## Ce2SiBr2 (R-3m)
r2SCAN+D4 results
remark: the magnetic order is undecided
maximum atomic magnetic moment μ_max: 1.02 μ_B
saturation magnetization: 0.00 T

## PtVO4 (Cmmm)
r2SCAN meta-GGA results
maximum atomic magnetic moment μ_max: 0.80 μ_B
saturation magnetization: 0.00 T
FM stabilisation energy against the most favourable competing order: -19 meV per magnetic atom

## Ti2Ga (P6_3/mmc)
r2SCAN meta-GGA results
maximum atomic magnetic moment μ_max: 1.05 μ_B
saturation magnetization: 0.18 T
Fermi-level spin polarization magnitude: 24 %
FM stabilisation energy against the most favourable competing order: 36 meV per magnetic atom

## Mo15S19 (P6_3/m)
r2SCAN meta-GGA results
remark: the magnetic order is undecided
maximum atomic magnetic moment μ_max: 0.07 μ_B
saturation magnetization: 0.01 T
Fermi-level spin polarization magnitude: 17 %
FM stabilisation energy against the most favourable competing order: 1 meV per magnetic atom

## Sc4CoAs (P4/nbm)
r2SCAN meta-GGA results
maximum atomic magnetic moment μ_max: 1.42 μ_B
saturation magnetization: 0.00 T
Fermi-level spin polarization magnitude: 0.00 %
FM stabilisation energy against the most favourable competing order: -11.9 meV per magnetic atom

## Ac5Pd2O12 (C2/m)
r2SCAN meta-GGA results
maximum atomic magnetic moment μ_max: 0.13 μ_B
saturation magnetization: 0.04 T
Fermi-level spin polarization magnitude: 82 %
FM stabilisation energy against the most favourable competing order: 12 meV per magnetic atom

## Sr16V7WO32 (P-1)
r2SCAN+U results
remark: the magnetic order is undecided
maximum atomic magnetic moment μ_max: 1.00 μ_B
saturation magnetization: 0.14 T
Fermi-level spin polarization magnitude: 100 %
FM stabilisation energy against the most favourable competing order: 0.0 meV per magnetic atom

## ErMnSi (Pnma)
r2SCAN meta-GGA results
remark: 4f moments left out
maximum atomic magnetic moment μ_max: 3.56 μ_B
saturation magnetization: 0.00 T
Fermi-level spin polarization magnitude: 0.00 %
FM stabilisation energy against the most favourable competing order: -129 meV per magnetic atom

## MgV2Ga4 (I4/mmm)
r2SCAN meta-GGA results
maximum atomic magnetic moment μ_max: 1.85 μ_B
saturation magnetization: 0.00 T
Fermi-level spin polarization magnitude: 0.00 %
FM stabilisation energy against the most favourable competing order: -218 meV per magnetic atom

## Ti3Cd3O (Fd-3m)
r2SCAN meta-GGA results
remark: the magnetic order is undecided
maximum atomic magnetic moment μ_max: 0.28 μ_B
saturation magnetization: 0.00 T
Fermi-level spin polarization magnitude: 0.00 %
FM stabilisation energy against the most favourable competing order: -1 meV per magnetic atom

## NiFeS4 (P2_1/c)
r2SCAN meta-GGA results
maximum atomic magnetic moment μ_max: 1.23 μ_B
saturation magnetization: 0.00 T
FM stabilisation energy against the most favourable competing order: -60 meV per magnetic atom

## Rb2CrS3 (C2/c)
r2SCAN+rVV10 results
remark: the magnetic order is undecided
maximum atomic magnetic moment μ_max: 1.97 μ_B
saturation magnetization: 0.14 T
FM stabilisation energy against the most favourable competing order: 1 meV per magnetic atom